Task: estimate the PBEsol+U result for a CoVO4(001) slab (C2/m, monoclinic) (film 5.9 angstroms in thickness).
Answer: maximum spin magnetic moment on a single atom 2.595 μ_B

Task: estimate the GAM result for ordered TiTa0.5Nb1.5Mn3 (I4mm, tetragonal) (remark: doubtful).
Answer: maximum spin magnetic moment on a single atom 0.648 μ_B

Q: What does HISS give for AgTl2CrCl6 (C2/m, monoclinic)?
A: The maximum spin magnetic moment on a single atom is 2.878 μ_B.

Q: What does rVV10+U give for a 2D slab of PuI3 (Cmcm, orthorhombic) (layer count 1)?
A: The maximum spin magnetic moment on a single atom is 4.894 μ_B.